Simulation summary

According to HSE06 hybrid DFT, K2Mg2Si2O7 [P-31m, No. 162] has a theoretical band gap of 7.1 eV.

According to r2SCANh, the lithium thorium telluride Li2ThTe3 [C2/m, No. 12] has a theoretical band gap of 2.2 eV.

According to HSE06 hybrid DFT, the thorium hafnium nitride ThHf2N4 [Cmcm, No. 63] has a theoretical band gap of 0.4 eV.

According to DD-r2SCANH with spin-orbit coupling, ordered AgGa0.5Al0.5S2 [I-4, No. 82] has a theoretical band gap of 3.2 eV.

In experiments on HfO2 (P21/c), the band gap is 5.8 eV (monoclinic). According to HSE06 hybrid DFT, monoclinic HfO2 [P21/c] has a theoretical band gap of 5.7 eV.

According to r2SCAN meta-GGA, the praseodymium bismuth oxide Pr2BiO2 [I4/mmm, No. 139] (remark: 4f levels left out) has a theoretical band gap of 0.0 eV.

According to HSE06 hybrid DFT, cristobalite-type phosphorus oxynitride [I212121, No. 24] has a theoretical band gap of 6.7 eV.

According to HSE06 hybrid DFT, CaH4As2O8 [P-1] has a theoretical band gap of 6.1 eV.

According to r2SCAN meta-GGA, aurihydrargyrumite (Au6Hg5) has a theoretical band gap of 0.0 eV.

At the DD-RSH-CAM with spin-orbit coupling level, ZrGeO4 [I41/a] shows a theoretical band gap of 7.0 eV.

At the r2SCAN meta-GGA level, LuMn2O5 [Pbam] shows a theoretical band gap of 1.2 eV.

According to DD-r2SCANH, the cesium samarium oxide CsSmO2 [P63/mmc, No. 194] (remark: 4f levels left out) has a theoretical band gap of 5.3 eV.

According to r2SCAN+rVV10, the lithium cadmium iodide Li2CdI4 [Pnma, No. 62] has a theoretical band gap of 3.3 eV.

At the DFT (PBEsol) level, Ag3TeSe4 [Cmmm, No. 65] shows a theoretical band gap of 0.0 eV.

Experiment gives Ca5In2Sb6 (Pbam) an optical gap of 0.64 eV (Ca5Ga2As6 type, optical absorption). At the r2SCAN+rVV10 level, the calcium indium antimonide Ca5In2Sb6 [Pbam, No. 55] shows a theoretical band gap of 0.4 eV.

According to DD-RSH-CAM with spin-orbit coupling, ordered Mg0.25Hg0.25Cd0.5S [I-42m, No. 121] has a theoretical band gap of 2.8 eV.